DFT results

With r2SCAN meta-GGA, we obtain for the (210) surface of TaGe (P213) an E_vac − EF of 4.57 eV. With r2SCAN+rVV10, against HSE06's band edges, we obtain for an oxygen interstitial defect (O_i) in BiInTe3 (P21/m) an acceptor energy level EA measured from the top of the valence band of 0.42 eV and a depth of the deepest CTL from the closest band edge of 0.28 eV. With r2SCAN meta-GGA, we obtain for Y8Sc23TiO48 (P2) (remark: the magnetic order is undecided) a net magnetization of 0.01 μB per atom. Calculations on spinel Cu2GeO4 with r2SCAN meta-GGA yield a first-step weight loss due to O2 release of 12.1 %. Calculations on Fe2CoPt5 (Pbam) with r2SCAN meta-GGA yield a net magnetization of 1.34 μB per atom. With r2SCAN+rVV10, we obtain for a (010)-oriented surface of MgCd2Te3 (Cc) a semilocal EA of 3.99 eV and a semi-local DFT ionization potential (IP) of 5.76 eV. With r2SCAN+rVV10, we obtain for Ag3AuTe2 (I4132) a shear modulus of 13 GPa and an elastic modulus of 36 GPa. Calculations on Rb3InSb2 (Ibam) with r2SCAN+rVV10 yield an E_f of -0.56 eV/atom.